Calculated properties

| compound | case | theory | remark | E(+1/0) − E_V, with E_V of amorphous ZrO2 [eV] |
|---|---|---|---|---|
| O vacancy with added H near the amorphous ZrO2/amorphous Al2O3 interface | 0.6 Å from interface 1 on the amorphous ZrO2 side | TASK | one site in one model; the glass itself may hold the carrier; a nearby site is lower; a lower state of another sort isn't counted; the same calculation in HSE06 missed its lab check | 3.94 |